Simulation summary

Calculations on a Si atom (bonded to 4 O at 1.53 to 1.69 Å; 1.5 Å from the defect's centre; 4.0 Å into the amorphous SiO2 from the interface) at an O dangling bond (backed by one Si) (charge -1; 5.5 Å into the amorphous SiO2 from the interface) in a stack of SiO₂/Si(001) (model 3) with PBEsol ΔSCF on HSE06 geometries (remark: atoms' shifts narrowly missed their lab check; one small model of the interface; the frozen core made Si's shifts 12% too large in test molecules; includes this model's interface dipole) yield a Si 2p core-level binding-energy shift ΔEB from the average peak position inside the pristine silicon of 0.89 eV, a ΔE_init(Si 2p) relative to the mean binding energy inside the defect-free Si of -1.43 eV and a Si 2p final-state shift, referenced to the mean peak position in the interior of the pristine Si of 2.32 eV.